First-principles data

RbCuInF6 (P312)
functional: HLE17
largest spin moment on one atom: 0.713 μB

MoPO5 (C2/c), at 8 GPa
functional: PBEsol
largest spin moment on one atom: 0.792 μB